Computed values

Crystal	Symmetry	System	Theory	Remark	Result
triclinic Hg10SSeTe8	#1	Te-site Sb (SbTe) (site 7 of 8), site fraction 1/16	r2SCAN	doubtful: the moment doesn't fit the electron count, so bands are partly filled on this k-mesh	net spin moment of the cell 0.613 μB; largest spin moment on one atom 0.099 μB
tetragonal strontium orthostannate (Sr2SnO4)	#138	Sn-site Fe (FeSn), site fraction 1/4	TASK	-	net spin moment of the cell 4 μB; largest spin moment on one atom 3.607 μB
monoclinic rubidium carbodiimide (Rb2CN2)	#12	C-site Al (AlC), site fraction 1/7	MS0	-	net spin moment of the cell 1 μB; largest spin moment on one atom 0.362 μB
Sr4PSbI2	P2/m	Ge substituting for Sb, 1 in 4	r2SCAN	-	net spin moment of the cell 1 μB; largest spin moment on one atom 0.464 μB
ReSTe	I-4m2	Ru substituting for Re, 1 in 8	mTASK	-	net spin moment of the cell 1.007 μB; largest spin moment on one atom 0.438 μB
juangodoyite Na2CuC2O6	P21/c	Pb substituting for Na, 1 in 8	r2SCAN+rVV10	-	net spin moment of the cell 3 μB; largest spin moment on one atom 0.619 μB
rhombohedral Po2Bi2Se	#166	neutral Bi-site vacancy (VBi), 35-site supercell	HSE06+D3(BJ)	doubtful	net spin moment of the cell 3 μB
monoclinic InGaAlN3	#9	N-site Si (SiN) (next to 1 Al, 2 Ga and 1 In), 4.17% Si doping	PBEsol	-	net spin moment of the cell 1 μB; largest spin moment on one atom 0.230 μB
tetragonal copper aluminum diselenide (CuAlSe2)	#84	neutral Al on the Se site (AlSe), 32-site supercell	MS1	-	net spin moment of the cell 1 μB; largest spin moment on one atom 0.094 μB
LiO2	P21/c	neutral O vacancy (4-fold site), 24-atom cell	r2SCAN	-	net spin moment of the cell 2 μB; largest spin moment on one atom 0.455 μB
rhombohedral LiNi2IO6	#146	neutral I on the Li site (ILi), 40-site supercell	mTASK	doubtful	net spin moment of the cell 2 μB
LiLuS2	R-3m	As substituting for S, 1 in 14	PBEsol	-	net spin moment of the cell 0.926 μB; largest spin moment on one atom 0.339 μB